[ωB97M-V//r2SCAN+rVV10 with a CCSD(T) cluster correction] α-quartz SiO2(0001) with a geminal silanol density of 9.7 × 10^14 OH/cm², etch step (*O)2Si(OH)2 + HI(g) → (*O)2SiI(OH) + H2O(g) (HI replacing OH), simulation cell with a 1.44 nm² cross-section parallel to the surface (remark: not checked against measurements): adsorption energy before reaction (negative if bound) = -0.24 eV, reaction energy (from the separated reactants to the separated products) = 0.78 eV, reaction energy (from the separated reactants to the adsorbed products, before desorption) = 0.34 eV, desorption energy of the gaseous product = 0.44 eV
[RPBE//r2SCAN+rVV10] Si(100)-(2×1) with H-Si-Si-H surface dimers, reaction Si-H* + Hf(NEtMe)4 → Si-NEtMe* + HfH(NEtMe)3 (ligand's swap with surface hydrogen), cell cross-section 1.18 nm² parallel to the surface (remark: not checked against measurements): adsorption energy before reaction (negative if bound) = 0.66 eV, reaction energy (from the separated reactants to the separated products) = 0.68 eV, reaction energy (from the separated reactants to the adsorbed products, before desorption) = 1.98 eV, desorption energy of the gaseous product = -1.30 eV